First-principles data

CaPt₄Tl in F4̄3m; r²SCAN; Vzz(Pt) -27.4 ×10²¹ V/m²; EFG asymmetry (Pt) 0.00
Ni₃Pt₁₃ in Amm2; r²SCAN + SOC; MAE/V 0.48 MJ/m³; magnetic anisotropy ΔE 0.23 meV per magnetic atom; anisotropy field 3.5 T; magnetic hardness parameter κ 2.29; theoretical maximum energy product 23 kJ/m³
Eu(SH)Br in P6₃mc; r²SCAN + SOC; MAE/V 0.15 MJ/m³; magnetic anisotropy ΔE 0.095 meV per magnetic atom
BaPdO₃ in P6₃cm, 300 K; r²SCAN; median group velocity of heat-carrying phonons along the direction of highest thermal conductivity 5.8 km/s
K₄Ce₃PmS₈ in R3̄m; r²SCAN+rVV10 shifted to the HSE06 gap; refractive index in the long-wavelength limit 2.01; electronic contribution to the dielectric constant 4.05; RI at 589 nm 2.07; birefringence Δn at long wavelengths 0.105; birefringence Δn at 589 nm 0.125; V-number 21
hexagonal InN(0001)A/hexagonal CdS(101̄0) heterojunction; r²SCAN+rVV10 with HSE06 band edges; Ev(InN) - Ev(CdS) 0.74 eV; Ec(InN) - Ec(CdS) -0.77 eV
ZnMo₂O₇ in P2₁; GW (G0W0@r²SCAN); calculated smallest valence-to-conduction band separation at the same k-point 5.85 eV; Z_VBM 0.74; QP renormalization factor Z_CBM 0.78; calculated Eg (with SOC) 5.80 eV; calculated lowest direct bandgap including spin-orbit interaction 5.84 eV
SrYMnS4 in P-1; HSE; calculated band gap Eg 1.58 eV
TiFeNiIr in Pmmm, 193Ir Mössbauer spectrum; r²SCAN; ΔEQ(Ir) -2.06 mm/s; Vzz(Ir) -13.3 ×10²¹ V/m²; EFG asymmetry (Ir) 0.13
PdPt8Al2 in C2/m; r²SCAN; EFG asymmetry (Pd) 0.77
ErPt₂/ZnO(101̄0); r²SCAN; γ_int -1.05 J m⁻²
V₂RhAl₂ in I4/mmm; r²SCAN; E above hull 54 meV per atom